First-principles data

Calculations on double perovskite La₂CoMnO₆ (P2₁/c, no. 14) with r2SCAN+U yield a vibrational Helmholtz free energy at 50 K of 59 meV atom⁻¹, a vibrational Helmholtz free energy at 100 K of 57 meV atom⁻¹, a vibrational Helmholtz free energy at 200 K of 47 meV atom⁻¹, a vibrational Helmholtz free energy at 298 K of 30 meV atom⁻¹, a vibrational Helmholtz free energy at 600 K of -63 meV atom⁻¹ and a vibrational Helmholtz free energy at 1000 K of -242 meV atom⁻¹.
With r2SCAN+U and HSE06, we obtain for FeSiP3O11 (R-3c) a position of the strongest infrared absorption band of 1187 cm⁻¹, an infrared intensity I_IR of the strongest IR-active phonon of 3135 km/mol, a total infrared intensity of 14846 km/mol and a largest ω_LO among the polar modes of 1331 cm⁻¹.